Calculations on trigonal TiMoSi2C4 in P3m1 with MS-PBEl (remark: doubtful: it includes the strain energy of another functional's geometry) yield a formation energy of 0.06 eV/atom.

Calculations on hexagonal Nb2RuAl3 in P6_3/mmc with PET-OMat-S (machine-learned potential) yield a volume of 15.7 Å³/atom.